Computed values

## NbCoGe (space group F-43m, No. 216), (110) slab, 10.0 Å film
HISS results
calculated band gap: 0.45 eV

## Ru2CoNi2Al5 (space group P4/mmm, No. 123), (110) slab, 8.3 Å film
DFT-HSE06 results
calculated band gap: 0.00 eV

## Ti3Ru2 (space group P4/mmm), (101) surface, 9.0 Å film
DFT-PBEsol results
calculated band gap: 0.00 eV

## SrAg2SbAs (space group P4/nmm, No. 129), (100) slab, 4.6 Å film
HISS results
calculated band gap: 0.00 eV

## V4Mo (space group R-3m, No. 166), (0001) slab, 13.0 Å film
HSE12s results
calculated band gap: 0.00 eV

## LuScNb2O8 (space group P2, No. 3)
B3LYP results
calculated band gap: 5.37 eV

## Fe4IrAl5, (110) thin film, about 8 Å thick, with In for the outermost Al
DFT-HSE06 results
calculated band gap: 0.00 eV

## ThOHCl (space group R-3m), sheet, 1 layer
rVV10 results
calculated band gap: 3.94 eV